Calculated properties

Ag1 Cu1 Te3 Zr1 (C2/m, #12) / r2SCAN+rVV10 shifted to the HSE06 gap / principal refractive index at 589 nm (axis nearly normal to the ab plane): 3.72 / refractive index nb at 589 nm: 3.84 / principal refractive index at 589 nm (5° from a): 4.30
Cs1 Tb1 Te2 (P6_3/mmc, #194) / r2SCAN+rVV10 shifted to the HSE06 gap / real part of the refractive index at 589 nm with the electric field perpendicular to c: 2.84 / refractive index for 589 nm light polarised parallel to the c-axis: 2.64
Ag1 Br4 K1 Na2 (Cmcm, #63) / r2SCAN+rVV10 shifted to the HSE06 gap / refractive index na at 589 nm: 1.79 / refractive index nb at 589 nm: 1.79 / refractive index for 589 nm light polarised parallel to the c-axis: 1.78
S5 Sb3 Tl1 (P2_1/c, #14) / r2SCAN+rVV10 shifted to the HSE06 gap / principal refractive index at 589 nm (18° from a): 3.51 / refractive index nb at 589 nm: 3.63 / 589 nm refractive index for polarization 41° off the c-axis: 4.28
LaCeO2Br2 (P4mm) / r2SCAN+rVV10 shifted to the HSE06 gap / real part of the refractive index at 589 nm with the electric field perpendicular to c: 1.99 / refractive index for 589 nm light polarised parallel to the c-axis: 1.95
Br9 Cs3 Hg1 Mn2 (R3m, #160) / r2SCAN+U+rVV10 shifted to the HSE06 gap / real part of the refractive index at 589 nm with the electric field perpendicular to c: 2.02 / refractive index for 589 nm light polarised parallel to the c-axis: 2.00
Fe2 Ga1 O4 (C2/c, #15) / r2SCAN+U shifted to the HSE06 gap / refractive index nb at 589 nm: 2.03 / principal refractive index at 589 nm (axis nearly normal to the ab plane): 2.03 / principal refractive index at 589 nm (4° from a): 2.29
Cu3 O6 Sr2 Y1 (P4/mmm, #123) / r2SCAN shifted to the HSE06 gap / real part of the refractive index at 589 nm with the electric field perpendicular to c: 2.41 / refractive index for 589 nm light polarised parallel to the c-axis: 2.00
Ba4 O1 P2 (I4mm, #107) / r2SCAN+rVV10 shifted to the HSE06 gap / real part of the refractive index at 589 nm with the electric field perpendicular to c: 3.01 / refractive index for 589 nm light polarised parallel to the c-axis: 3.19
Ba2 Cl1 F2 I1 (P4mm, #99) / r2SCAN+rVV10 shifted to the HSE06 gap / real part of the refractive index at 589 nm with the electric field perpendicular to c: 1.82 / refractive index for 589 nm light polarised parallel to the c-axis: 1.80
C13H17N3O (P2_1, #4) / r2SCAN+rVV10 shifted to the HSE06 gap / refractive index nb at 589 nm: 1.61 / principal refractive index at 589 nm (22° from a): 1.78 / 589 nm refractive index for polarization 26° off the c-axis: 1.82
As2 Ba1 O10 V2 (Cc, #9) / r2SCAN+U shifted to the HSE06 gap / refractive index nb at 589 nm: 1.86 / 589 nm refractive index for polarization 63° off the c-axis: 1.93 / principal refractive index at 589 nm (18° from a): 1.94